Calculated properties

formula; system; functional; remark; reaction energy ΔEr (EFS − EIS) [eV]
regular Hf-O bond near the interface of HfO2-covered Ge(001); 1.8 Å into the amorphous HfO2 from interface 1, the upper (001) face of Ge against HfO2, total charge 0, reaction: Hf-O + H2 → Hf-H + H-O; HISS; "one path at one site in one model; an end point may not be fully relaxed; not checked against measurements"; 1.13
N3≡Ga• dangling bond near the SiO2/Al0.25Ga0.75N polar-face interfaces; 0.6 Å into the Al0.25Ga0.75N from interface 1, the metal face, (0001), of Al0.25Ga0.75N against SiO2, total charge 0, reaction: among the atoms of Ga• + HF, a step that breaks F-H and forms Al-F and O-H; r2SCAN meta-GGA; "one path at one site in one model; an end point may not be fully relaxed; the path dips below its end; not checked against measurements"; -1.08
a regular Al-O bond near the interface of amorphous Al2O3 on monolayer WSe2; 1.8 Å into the amorphous Al2O3 from interface 1, total charge 0, reaction: among the atoms of Al-O + HF, a step that breaks Al-O and O-H and forms Al-F and O-H; RPBE; "one path at one site in one model; may include a change elsewhere in the stack; not checked against measurements"; 0.58
threefold-coordinated Si atom with one dangling bond and three Si neighbours, near the interface between HfSiO4 and Si(001); 0.6 Å into the Si from interface 1, the upper (001) face of Si against HfSiO4, total charge 0, reaction: Si• + H2S → Si-SH + H; LC-ωPBE; "one path at one site in one model; the released atom ends up bonded, not free; an end point may not be fully relaxed; the path dips below its start; not checked against measurements"; 0.41
Si dangling bond (Si₂Ge back-bonds) near the interface of HfO2/SiO2 with Si0.75Ge0.25(001) strained to the Si lattice; 0.4 Å into the Si0.75Ge0.25 from interface 1, the upper (001) face of Si0.75Ge0.25 against SiO2, total charge 0, reaction: Si-H + H2O → Si-OH + H2; r²SCAN+rVV10; "one path at one site in one model; the products have a lower arrangement; not checked against measurements"; 1.50